Simulation summary

Q: What does PBE+D3(BJ) give for AsSbI₆ (#146) (remark: doubtful)?
A: The electron effective mass m* is 0.53 m₀.

Task: estimate the PBEsol result for cubic Cs₃Sb.
Answer: electron effective mass m* 0.16 m₀

Task: estimate the MS2 result for In₃P₂As (#20).
Answer: electron effective mass m* 0.04 m₀

Task: estimate the r2SCAN result for Sn₂ZrGeS₄Se₄ (#5).
Answer: electron effective mass m* 0.80 m₀

Task: estimate the WC result for a 2D slab of BiSb₅Te₉ (+0.5% uniaxial strain along the shortest lattice vector).
Answer: electron effective mass m* 0.09 m₀

Task: estimate the PBEsol result for NaAgCl₂ (#164) (-0.75% equibiaxial strain in (0001)).
Answer: electron effective mass m* 0.39 m₀

Task: estimate the LDA result for Cd₃Zn₃S₅Se (#156) (+3% strain along [11-20], no Poisson relaxation).
Answer: electron effective mass m* 0.11 m₀

Task: estimate the PBE result for 3R-CuAlO₂ (+1.6% equibiaxial strain in (0001)).
Answer: electron effective mass m* 0.68 m₀

Q: What does mBJ give for Mg2SSe (P3m1)?
A: The electron effective mass m* is 0.31 m₀.

Q: What does PBE give for BaCu₂SnSe₄ (#40) (-3% equibiaxial strain in (001))?
A: The electron effective mass m* is 0.12 m₀.

Q: What does vdW-DF give for Ba2SrTi2SnO9 (Cmmm) (remark: doubtful)?
A: The electron effective mass m* is 1.61 m₀.

Task: estimate the GLLB-SC result for wurtzite SiC (-2.25% strain along [11-20], no Poisson relaxation).
Answer: electron effective mass m* 0.37 m₀
As measured, unstrained SiC (alpha, wurtzite, P63mc) has an electron mass of 0.6 m_e (300 K).

Q: What does PBEsol give for BaCaZr₂O₆ (#38)?
A: The electron effective mass m* is 0.78 m₀.

Task: estimate the r2SCAN+D4 result for CdI₂ (#137).
Answer: electron effective mass m* 0.26 m₀

Q: What does LDA give for ordered W₀.₅Mo₀.₅S₂ (#187) (uniaxially strained by +2% along [11-20]) (remark: doubtful)?
A: The electron effective mass m* is 0.57 m₀.

Q: What does LDA give for tetragonal SrZrO₃?
A: The electron effective mass m* is 0.68 m₀.

Task: estimate the LDA result for fluoroperovskite CsCaF₃.
Answer: electron effective mass m* 0.45 m₀

Q: What does GLLB-SC give for ordered In₀.₅Ga₀.₅N (#31) (+2% equibiaxial strain in (001))?
A: The electron effective mass m* is 0.08 m₀.

Task: estimate the GLLB-SC result for ordered ZnS₀.₅Te₀.₅ (#160) ((0001) in-plane biaxial strain of +1.6%, no out-of-plane cell relaxation).
Answer: electron effective mass m* 0.16 m₀

Q: What does RPBE give for cubic CaTiO₃ (at a pressure of 1.5 GPa)?
A: The electron effective mass m* is 0.56 m₀.

Q: What does PBE give for rock-salt BaSe (#225)?
A: The electron effective mass m* is 0.41 m₀.

Q: What does rSCAN give for Pb2ZrHfO6 (Pmm2)?
A: The electron effective mass m* is 0.33 m₀.

Q: What does PBEsol give for AuCu2I3 (P3m1) (+2.4% uniaxial strain along [11-20], other dimensions held)?
A: The electron effective mass m* is 0.09 m₀.

Q: What does LAK give for Li₇TaS₆ (#146) (remark: doubtful)?
A: The electron effective mass m* is 1.13 m₀.

Q: What does PBEsol give for Zr₂GeSiO₈ (#12)?
A: The electron effective mass m* is 0.43 m₀.

Task: estimate the PBE+D3(BJ) result for WSSe (#8) (+1.6% equibiaxial strain in (100)).
Answer: electron effective mass m* 0.47 m₀

Q: What does r2SCAN give for BaMgTe2O7 (Ama2)?
A: The electron effective mass m* is 1.02 m₀.

Q: What does PBE give for HfSnW₂N₄O₄ (#8)?
A: The electron effective mass m* is 1.07 m₀.

Q: What does PBE give for Ca₆TiO₈ (#225)?
A: The electron effective mass m* is 1.31 m₀.

Task: estimate the GLLB-SC result for ordered Cd₀.₅Zn₀.₅Te (#160).
Answer: electron effective mass m* 0.08 m₀

Q: What does LDA give for PbCdSSe (#156)?
A: The electron effective mass m* is 0.36 m₀.

Task: estimate the revPBE+D3(BJ) result for GaB₃N₃As (#25).
Answer: electron effective mass m* 0.58 m₀